Calculated properties

| Compound | Space group | Functional | G_VRH [GPa] | Hill-averaged Young's modulus [GPa] | Elastic stiffness constant C11 [GPa] | Elastic stiffness constant C12 [GPa] | Elastic stiffness constant C13 [GPa] | Elastic stiffness constant C33 [GPa] |
|---|---|---|---|---|---|---|---|---|
| tetragonal Al1 Sr2 Zn7 | No. 115 | SevenNet-0 (machine-learned potential) | 11.74 | 32.48 | 58.65 | 31.68 | 44.40 | 69.84 |